{"formula": "Fe₃Co₂Ni₂", "sg": "R3m", "xc": "PET-OMat-S (machine-learned potential)", "lowest zone-centre optic mode frequency (negative when imaginary) [cm-1]": 19.81}